Calculations on Li8SnB in #166 with GGA-PBE yield a calculated band gap of 0.0 eV.

With HSE06, we obtain for Chevrel-phase Mo3S4 a calculated band gap of 0.0 eV. When it is measured, the band gap is 0 eV (Mo6PbS8 type, a metal, no gap).

Calculations on ScIr2B in #227 (no spin) with r²SCAN yield a calculated band gap of 0.0 eV.

Calculations on Cs2ZrSe3 in Cmcm with HSE06 yield a calculated band gap of 2.1 eV.